Ag2 Pb1 S3 Se1 Si1 [P1] by PET-OMAD-S (machine-learned potential) -> E_form -0.41 eV atom⁻¹
Hf1 O4 Sr2 [Pbam] by r2SCAN+D3(BJ) (remark: doubtful: it includes the strain energy of another functional's geometry) -> E_form -3.47 eV atom⁻¹